Computed values

compound, system, method, remark, ⁷¹Ga quadrupole coupling constant (C_Q) [MHz], ηQ
amorphous InGaZnO4 (cooled at 270 K/ps), "Ga atom (with a share of the trapped electrons; neighbours O at 1.84, 1.91 and 1.95 Å; nearest metal Ga at 2.46 Å; 3.04 Å from the defect) at interstitial H (charge -1; as a hydroxyl; nearest metals Zn at 2.6 Å, In at 2.6 Å, In at 2.7 Å, Ga at 3.0 Å and In at 3.4 Å)", LAK on r2SCAN geometries, "such values missed their lab check; a learned potential made the glass; metals trap two of the electrons, and in HSE06 such forms are almost never as stable as charge +1", -31.4, 0.27